Sn4Pt4Ba (#86) was studied in DFT (r2SCAN), where its EFG tensor eigenvalue Vzz for Pt equals -21.6 ×10²¹ V/m² and its quadrupole asymmetry parameter for platinum equals 0.69.

Within DFT (r2SCAN), AuZn15 (P-6m2) is found to have an EFG tensor eigenvalue Vzz for Au of 3.25 ×10²¹ V/m², a quadrupole asymmetry parameter for gold of 0.00, an absolute value of the nuclear quadrupole coupling constant of gold of 43.0 MHz and a highest nuclear quadrupole resonance frequency of gold of 21.5 MHz.

LiTlHgF6 (P-31c) was studied in DFT (r2SCAN), where its EFG tensor eigenvalue Vzz for Hg equals 1.27 ×10²¹ V/m², its quadrupole asymmetry parameter for mercury equals 0.00, its absolute value of the nuclear quadrupole coupling constant of mercury equals 11.9 MHz and its highest nuclear quadrupole resonance frequency of mercury equals 5.96 MHz.

Within r2SCAN+SOC, Ga4Co5Fe (#123) is found to have an iron orbital moment m_orb for S ∥ c of 0.048 μ_B and a Fe orbital moment for magnetization along the a axis of 0.046 μ_B.

RuMn3Zr2 (#194) was studied in r2SCAN+SOC, where its zirconium orbital moment m_orb for S ∥ c equals -0.002 μ_B, its manganese orbital moment m_orb for S ∥ c equals 0.002 μ_B, its orbital magnetic moment of zirconium with spins along [0.07 1 0] equals 0.000 μ_B and its orbital magnetic moment of manganese with spins along [0.07 1 0] equals 0.009 μ_B.

Mn5V4Ti (#123) was studied in r2SCAN+SOC, where its Ti orbital moment for magnetization along the a axis equals -0.014 μ_B.

Within DFT (r2SCAN), La3Ir2B2N3 (I4/mmm) is found to have an EFG tensor eigenvalue Vzz for Ir of 53.2 ×10²¹ V/m², a quadrupole asymmetry parameter for iridium of 0.00, an absolute value of the nuclear quadrupole coupling constant of iridium of 1051 MHz, a highest nuclear quadrupole resonance frequency of iridium of 525 MHz and an EFG tensor eigenvalue Vzz for B of -1.20 ×10²¹ V/m².

trigonal IrTe2 was studied in r2SCAN+rVV10, where its EFG tensor eigenvalue Vzz for Ir equals 5.45 ×10²¹ V/m², its quadrupole asymmetry parameter for iridium equals 0.00, its absolute value of the nuclear quadrupole coupling constant of iridium equals 108 MHz, its highest nuclear quadrupole resonance frequency of iridium equals 53.8 MHz and its EFG tensor eigenvalue Vzz for Te equals -1.39 ×10²¹ V/m².